Calculated properties

crystal; system; method; remark; removal energy (at the easiest site found, with any ligands taken from the surface) [eV]
initially bare Si(100), with buckled dimers (p(2×2)), after adsorbing 13.5 H per nm²; removal of one surface atom as SiH2(g), 1.18 nm² cell; rev-vdW-DF2//r²SCAN+rVV10; "not checked against measurements; a rebuilt layer, which a real surface needn't reach; an upper bound"; 2.62